Compound, Symmetry, System, Theory, Remark, Result
cubic Ge, "Fd-3m, no. 227", "boron replacing germanium at the intrinsic stacking fault on the (111) plane, -1 charge state, referenced to the corresponding site in the bulk", r2SCAN (VASP), not checked against measurements, "E_seg (hexagonal stacking, 0.4 Å from the fault midplane) 0.086 eV; E_seg (hexagonal stacking, 2.9 Å from the fault midplane) 0.074 eV; site energy ΔE in a cubic (ABC) stacking environment, 3.7 Å from the central plane of the planar defect 0.018 eV; site energy ΔE in a cubic (ABC) stacking environment, 10.3 Å from the central plane of the planar defect 0.000 eV"
GaAs, F-43m, "B on Ga's site at the extrinsic stacking fault on (111), charge 0, relative to its site in the bulk", HSE06 on r2SCAN geometries (VASP), not checked against measurements, site energy at 1.2 Å from the fault center toward the anion face (cubic stacking) -0.002 eV; segregation energy in a hexagonally stacked layer 2.0 Å from the fault centre towards the cation face 0.042 eV; segregation energy in a cubic-stacked layer 5.3 Å from the fault centre towards the cation face -0.008 eV
SiC, P63mc, "Ge on C's site at the quadruple Shockley stacking fault (4,4) on (0001), 4H polytype, Zhdanov numbers counted towards the Si face, charge 0, relative to its cubic site in the bulk", PBEsol on rescaled r2SCAN geometries (VASP), not checked against measurements, segregation energy in a hexagonally stacked layer 0.9 Å from the fault centre towards the cation face -0.003 eV; site energy at 1.6 Å from the fault center toward the anion face (cubic stacking) 0.009 eV
GaP, F-43m, "Bi on P's site at the coherent twin boundary on (111), a rotation twin, charge 0, relative to its site in the bulk", HSE06 on r2SCAN geometries (VASP), not checked against measurements, segregation energy in a hexagonally stacked layer 1.2 Å from the fault centre towards the cation face -0.039 eV; site energy at 2.0 Å from the fault center toward the anion face (cubic stacking) -0.008 eV